Calculated properties

Q: What does HSE06 hybrid DFT give for Al1 In1 Li2 S2 Se2 (C2) (remark: without LO-TO splitting)?
A: The highest Γ-point phonon frequency is 445 cm⁻¹.

Q: What does r²SCAN+SOC give for Ge1 Li2 Mg1 S1 Se3 (P1)?
A: The volume per atom is 23.5 Å³ per atom.

Task: estimate the GGA-PBEsol result for Al1 N2 Sc1 (P4/nmm).
Answer: volume per atom 9.9 Å³ per atom

Q: What does GGA-PBEsol give for Ge2 N4 Sn1 (Imma) (+0.5% isotropic strain within the (010) plane)?
A: The elastic strain energy is 0.823 meV per atom and the mean in-plane stress (negative in compression) is 2.371 GPa.

Q: What does GGA-PBEsol give for Au1 Cu4 Rh1 (F-43m)?
A: The K0 is 186 GPa.

Task: estimate the GGA-PBEsol result for TaNb3Pt (Cm).
Answer: formation enthalpy -0.27 eV atom⁻¹

Q: What does HISS+SOC give for Hf2 S2 Se4 Ta1 (P3m1)?
A: The mean density of states in a window of roughly ±0.2 eV centred on EF is 0.226 states/eV per atom.

Q: What does PBEsol+D3(BJ) give for MgSn (P-6m2)?
A: The mean density of states in a window of roughly ±0.2 eV centred on EF is 0.441 states/eV per atom.

Q: What does PBEsol+DMFT give for Ni1 Rh2 Zn4 (I4/mmm)?
A: The largest long-lived d-shell local moment in the paramagnetic state is 0.028 μB, the largest instantaneous d-shell magnetic moment is 1.008 μB and the ratio of the quasiparticle effective mass to the band mass is 1.119.

Task: estimate the DFT-LDA result for Ge5 Pb4 Sn1 (R3m).
Answer: mean density of states in a window of roughly ±0.2 eV centred on EF 0.101 states/eV per atom

Task: estimate the rev-vdW-DF2 result for Li1 P1 Sn1 (P3m1).
Answer: lowest zone-centre optic mode frequency (negative when imaginary) 184.5 cm⁻¹

Q: What does r2SCAN meta-GGA give for Sr2PdPtBi2 (Pc)?
A: The lowest zone-centre optic mode frequency (negative when imaginary) is 31.04 cm⁻¹.

Q: What does mBJ give for Zn2SnSiAs4 (I-42m) (+1.6% biaxial strain in the (001) plane, other dimensions held)?
A: The calculated energy band gap is 0.53 eV.

Q: What does r²SCAN-L give for WVS3Se (P3m1)?
A: The net magnetic moment μ is 0.15 Bohr magnetons per atom.

Task: estimate the PET-OMat-S (machine-learned potential) result for Cs2 Te5 (C2/m).
Answer: shear modulus (VRH average) 4.96 GPa, VRH Young's modulus 12.72 GPa, VRH Poisson's ratio 0.282, polycrystalline longitudinal sound velocity 1.852 km/s, transverse sound velocity vt of the polycrystalline aggregate 1.021 km/s and elastic Debye temperature θD 95.20 K

Q: What does r2SCAN meta-GGA give for NaLi2AgI4 (I-42m) (-3% uniaxial strain along [110])?
A: The volume per atom is 35.9 Å³ per atom.